{"compound": "monoclinic intermetallic Sc3Au2Al2Zn2", "space_group": "Cm", "method": "optB86b-vdW", "remark": "doubtful: it includes the strain energy of another functional's geometry", "formation energy from the elements [eV atom⁻¹]": -0.61}
{"compound": "Zn4SSe3", "space_group": "P3m1", "system": "neutral Cu interstitial, 32-atom cell", "method": "HSEsol", "calculated HOMO-LUMO gap [eV]": 0.000}